Calculated properties

We ran RPBE on rescaled r2SCAN geometries on the Ti_Al–F_Al pair (with F off-center) in aluminum [Fm3̄m] (separated by 2.12 Å, their lattice sites by 2.82 Å, 2 host atoms adjacent to both, 2 Al around F, 108-site supercell) (remark: the same calculation in r2SCAN missed its lab check on indium's pairs in Cu and Ag; takes r2SCAN's k-mesh correction, which is too large for this functional; may include binding to the vacancy beside F; the interaction reaches far, so further shells and periodic images may matter) and found that its binding energy (positive for attraction) is -0.120 eV.

We ran PBE0-D3(BJ) on the gas-phase reaction TaCl → Ta + Cl (remark: spin-orbit coupling is treated only roughly; a ground state's spin is unsure) and found that its enthalpy of bond dissociation at 298 K is 412.9 kJ/mol and its reaction entropy at 298 K and 1 bar is 94 J/(mol K).

We ran RPBE on Pt on Si's site in NiSi [Pnma] (remark: not checked against measurements) and found that its ΔEf relative to the most stable Pt site (Ni-rich limit set by E_f = 0 for a native defect) is 0.23 eV, its ΔEf relative to the most stable Pt site (Si-rich limit set by E_f = 0 for a native defect) is 3.98 eV and its E_f − E_f,min for Pt sites at mid-range chemical potentials is 2.11 eV.

We ran rev-vdW-DF2 on r2SCAN+rVV10 geometries on the reaction Ge-O + HF → Ge-F + H-O of one molecule with one Ge-O bond in glassy GeO₂ (on average for 3 bonds taken as representative) (remark: the same calculation in r2SCAN+rVV10 missed its lab check on reaction energies; a learned potential made the glass; at some sites the attacked bond doesn't fully break) and found that its net reaction energy E_rxn (reference: molecule in vacuum and empty glass matrix, negative values favorable) is -0.03 eV.

When Fᵢ diffusion in titanium aluminide [P4/mmm] (along [001], the fastest diffusion direction, p(HF) = p(H₂) = 1 bar, assuming a dilute solution and no compound formation) is calculated with PBEsol + harmonic transition-state theory on rescaled r2SCAN geometries and vibrations (remark: not checked against measurements; run without spin, though r2SCAN would give the crystal moments), the log₁₀[Φ/(atoms m⁻¹ s⁻¹)] at 100 °C is -2.1, the log₁₀[Φ/(atoms m⁻¹ s⁻¹)] at 400 °C is 6.9 and the log₁₀[Φ/(atoms m⁻¹ s⁻¹)] at 800 °C is 11.2.

When InGaZnO₄ (space group R3m) doped with 1.4×10²¹ cm⁻³ Zr on 11.1% of the Zn sites (crystalline, Ga and Zn in distinct layers, ordered neutral dopants, lattice constants fixed at pristine r2SCAN values, SOC neglected) is calculated with r²SCAN (remark: not checked against measurements), the ratio of free-electron concentration to dopant concentration is 2.

When C on O's site in α-Al2O3 [R-3c] (charge 0, spin 1, about C2 symmetry, nucleus: O with 4 Al at 1.86 to 1.98 Å, 2.74 Å from the atom with the most spin, mean of 2 alike) is calculated with r2SCAN on HSE06 geometries (remark: in a test radical the isotropic part was over 25% off the all-electron value), the isotropic hyperfine interaction with the oxygen-17 nucleus is -13.1 MHz and the b(¹⁷O) in A∥ = a + 2b is -3.37 MHz.

When the gas-phase dissociation IrCp(PF3) → Ir(PF3) + Cp is calculated with r2SCAN-D4//ωB97X-D3(BJ) (remark: not checked against measurements; a ground state's spin is unsure), the bond dissociation energy at 0 K is 3.29 eV.

We ran HSE06 on r2SCAN geometries on an O atom (bonded to 2 In and 2 Zn; 3.73 Å from the defect) at an O vacancy holding two H (charge +2; as one H on metal and a hydroxyl; the missing O was bonded to 1 In and 3 Zn; nearest metals Zn at 1.9 Å, Zn at 1.9 Å, In at 2.4 Å, Zn at 2.5 Å and Zn at 3.0 Å) in amorphous In-Zn oxide (In:Zn = 1:3) (remark: such values missed their lab check; a learned potential made the glass) and found that its oxygen-17 quadrupolar coupling C_Q is 3.37 MHz.

We ran harmonic transition-state theory on RPBE//rev-vdW-DF2 on SiF(CH₃)₃(a) → Si(CH₃)₃(a) + F(a) on the Ir(111) facet and found that its log10 of the site-normalized backward rate constant in s⁻¹ at unit coverages, 300 °C is 7.8 and its common logarithm of the reaction probability per molecule striking the surface from the gas at 300 °C is -21.0.

When an O atom (bonded to 1 In and 3 Zn; 2.96 Å from the defect) at an O vacancy holding one H (charge -1; as H on metal; the missing O was bonded to 2 In and 2 Zn; nearest metals Zn at 1.8 Å, In at 2.0 Å, Zn at 2.3 Å, In at 2.7 Å and In at 3.7 Å) in amorphous InGaZnO_x (In/Ga/Zn molar ratio 5/1/6) is calculated with r²SCAN (remark: such values missed their lab check; a learned potential made the glass; it may ionize in a larger cell; metals trap two of the electrons, and in HSE06 such forms are almost never as stable as charge +1; the sign means little, as η is near 1), the oxygen-17 quadrupolar coupling C_Q is -2.36 MHz and the asymmetry ηQ of the quadrupole coupling tensor is 0.94.

When Al(CH₃) on the Al-precovered (13.8 atoms nm⁻²), Al/Sc-terminated Al₃Sc(111) surface (A = 1.16 nm²) is calculated with RPBE//rev-vdW-DF2 (remark: the same calculation in rev-vdW-DF2 missed its lab check on clean surfaces), the formation energy relative to Al(s), CH₄(g) and H₂(g) is 0.58 eV and the ΔE_ads relative to the clean surface (positive = weaker adsorption) is 0.29 eV.

We ran ωB97M-V//PBE0-D3(BJ) on the gas-phase reaction Sc(OtBu)3 + NH3 → Sc(NH2)(OtBu)2 + tBuOH (remark: not checked against measurements; the saddle lies below the separated products; the reactants first form a complex; the barrier from the reactants' complex may be much higher) and found that its single-step enthalpy barrier at 298 K from separated reactants is -31.6 kJ/mol, its ΔG‡ (298 K, 1 bar), one step, relative to separated reactants is 24 kJ/mol, its ΔG‡ (500 K, 1 bar), one step, relative to separated reactants is 62 kJ/mol and its ΔG‡ (700 K, 1 bar), one step, relative to separated reactants is 100 kJ/mol.

When a neutral Si atom interacting with a neutral In atom in vacuum (most stable electronic state found) is calculated with scalar-relativistic r2SCAN, the energy gap between the two lowest electronic configurations found at 1.1 Å is 0.70 eV, the energy gap between the two lowest electronic configurations found at 1.2 Å is 0.97 eV, the energy gap between the two lowest electronic configurations found at 1.8 Å is 0.58 eV, the energy gap between the two lowest electronic configurations found at 2 Å is 0.09 eV and the energy gap between the two lowest electronic configurations found at 2.2 Å is 0.59 eV.

We ran ωB97M-V//ωB97X-D3(BJ) on the dissociation of gas-phase POCl₂⁺ into PCl₂⁺ and O (remark: not checked against measurements) and found that its dissociation energy at 0 K is 4.45 eV.

We ran LAK on r2SCAN geometries on a Zn atom (with a share of the trapped electrons; neighbours O at 1.95 and 2.18 Å; H at 1.97 Å; nearest metal In at 2.61 Å; 1.47 Å from the defect) at an O vacancy holding one H (charge -1; as H on metal; the missing O was bonded to 1 In, 1 Ga and 1 Zn; nearest metals Zn at 1.5 Å, Ga at 1.9 Å, In at 2.2 Å, Zn at 2.7 Å and In at 3.1 Å) in low-density a-InGaZnO₄ (ρ = 5.24 g/cm³) (remark: such values missed their lab check; a learned potential made the glass; metals trap two of the electrons, and in HSE06 such forms are almost never as stable as charge +1) and found that its zinc-67 quadrupolar coupling C_Q is -29.2 MHz and its asymmetry ηQ of the quadrupole coupling tensor is 0.60.

We ran r2SCAN ΔSCF on HSE06 geometries on an O atom (bonded to 1 Si at 1.67 Å and 3 Al at 1.94 to 2.19 Å; 0.8 Å into the amorphous Al2O3 from the interface at the Si face (0001) of 4H-SiC) in a stack of Al₂O₃/4H-SiC(0001) interface (remark: atoms' shifts narrowly missed their lab check; one small model of the interface) and found that its ΔEB(O 1s) referenced to the average line position inside the a-Al₂O₃ layer is -0.29 eV.

When the reaction SiCl₃N(CH₃)₂* → N(CH₃)₂* + SiCl₃* on Ni-terminated δ-Ni₂Si(100) (axes b < a < c) is calculated with r2SCAN+rVV10//rev-vdW-DF2 (remark: the same calculation in rev-vdW-DF2 missed its lab check; DFT didn't follow the whole path), the intrinsic activation energy of the surface step, from the adsorbed reactant is 0.98 eV and the Ea,app (from the gas-phase reactant) is -0.72 eV.

When the reaction O-H* + Ru(EtCp)2 → O-Ru(EtCp)* + EtCpH (Ru(EtCp)2 = bis(ethylcyclopentadienyl)ruthenium) at a full inhibitor layer of (dimethylamino)dimethyl(octyl)silane (bound by SiMe2(nOct)(NMe2) + H* → SiC10H23* + C2H7N; 0.7 per nm²) on methyl-terminated amorphous SiO₂ with residual OH (2.8 Si-CH₃ and 1.4 OH per nm²), a model of SiOCH (1.45 nm² supercell, gas pressure 10 Pa) is calculated with transition-state theory on ωB97M-V//r2SCAN+rVV10 (remark: not checked against measurements; one patch of a glass that a learned potential made; the slab may have a lower form; with estimated vibrations), the kB T² d ln k/dT for the reaction from the adsorbed state at 250 °C is 2.57 eV, the log10[k(250 °C)/s⁻¹] for the adsorbed precursor state reacting is -11.5, the lg(k_rev/s⁻¹), T = 250 °C is 6.6, the Ea,des of the gaseous product at 250 °C (Arrhenius) is 1.47 eV, the log10[k_des(product) (s⁻¹)] at 250 °C is 5.1 and the log10 of the reactive sticking probability at 250 °C is -24.5.

We ran optB86b-vdW on r2SCAN geometries on a neutral C vacancy in ZrC [Fm-3m] (rich limits set by the pure elements or spontaneous vacancies, ignoring other compounds) (remark: not checked against measurements) and found that its Zr-rich formation energy is 0.00 eV and its C-rich formation energy is 1.19 eV.

When interstitial Ag in diamond cubic Si [Fd-3m] (in its lowest form at each charge) is calculated with DD-r2SCAN, the V_rel (q = +1, EF = VBM) is 14.1 Å³, the relaxation volume (charge state +1, electron reservoir at the CBM) is 11.4 Å³, the linear strain dependence of the formation energy under in-plane biaxial tension on (001), defect charge +1, Fermi level pinned at the valence band edge is -110 meV/% and the strain derivative of the defect formation energy under uniaxial tension along [110], charge state +1, Fermi level at the VBM is -52 meV/%.

We ran RPBE on rescaled r2SCAN geometries on a self-supporting film (orientation (100), thickness 0.72 nm) of copper [Fm3̄m] (4 atomic planes, ordered array of 7.8 H adatoms per nm² on the upper surface, at 300 K, current flow in the [001] direction) (remark: not checked against measurements) and found that its ballistic conductance normalised to width is 5.42 G₀/nm, its G_ballistic/A is 0.571 ×10¹⁵ S/m², its area-normalized ballistic conductance relative to bulk is 0.544, its σ/σ_bulk (same constant τ) is 0.343 and its ballistic conductance ratio G/G_clean (same crystallographic direction) is 0.549.

When V_O near the m-HfO₂(001)/a-SiO₂ interface (1.5 Å into the monoclinic HfO2 from interface 1, total charge 0, reaction: the O vacancy + H2 → 2 H on its cations) is calculated with r²SCAN (remark: one path at one site in one model; the H2 is bound to the site; a doubtful saddle; no saddle lies above both ends; not checked against measurements), the ETS − E(site⁰) − E(H₂, gas) is -0.17 eV.

We ran DLPNO-CCSD(T)/CBS//B3LYP-D4 plus ωB97M-V/SMD solvation on OH⁻ attack on the H-rich nitride or polysilazane model cluster SiH(NH₂)₂-NHSiH₃ in water with rupture of the Si–N bond (associative alternative to the lowest reaction path identified, at 1 M etchant with 3 more explicit waters) (remark: this method missed its lab check; ωB97M-V's Si-N barriers are far below those from measured etch rates) and found that its Gibbs free energy barrier at 25 °C (largest rise from the reactants or any preceding minimum) is 59.5 kJ/mol.